First-principles data

Na9SbP2 (Immm) / DFT (r2SCAN) (remark: doubtful: it includes the strain energy of another functional's geometry) / formation energy: -0.46 eV per atom
Hf1 S2 Se1 Te1 Zr1 (C2) / DFT-PBEsol / formation energy: -0.93 eV per atom
As1 Nb2 P1 (Imm2) / revPBE (remark: doubtful: it includes the strain energy of another functional's geometry) / formation energy: -0.80 eV per atom
A-type Y₂O₃ / DFT-PBE / formation energy: -3.52 eV per atom [experimental value: Y2O3 (C): formation enthalpy = -1905.3 kJ/mol (298 K)]
B2 Co3 Ni1 (Cmmm) / DFT (r2SCAN) (remark: doubtful: it includes the strain energy of another functional's geometry) / formation energy: -0.21 eV per atom
Mo1 Ni1 Pt4 Si5 W1 (Pm) / DFT (r2SCAN) / formation energy: -0.45 eV per atom
GeCN2O (Cc) / DFT-PBEsol / formation energy: -0.26 eV per atom
Rb2NaScF6 (Fm-3m) / SevenNet-l3i5+D3(BJ) (machine-learned potential) / formation energy: -3.44 eV per atom
Sn2Pb2SiGe5 (C2) / DFT (r2SCAN) (remark: doubtful: it includes the strain energy of another functional's geometry) / formation energy: 0.12 eV per atom
Ge1 Sb2 Te4 (R3̄m) / DFT-PBEsol / formation energy: -0.02 eV per atom [experimental value: formation enthalpy = -79.14 kJ/mol (layered tetradymite-like, 298 K, silver-saturated, extrapolated from 455-505 K, EMF of galvanic cells)]
In2 Te5 (I4/m) / SCAN / formation energy: -0.27 eV per atom [experimental value: In2 Te5 (phase not stated): formation enthalpy = -175.3 kJ/mol (298.15 K)]
Al1 B2 Ga1 N4 (Amm2) / PET-MAD-S 1.6+D3(BJ) (machine-learned potential) / formation energy: -0.96 eV per atom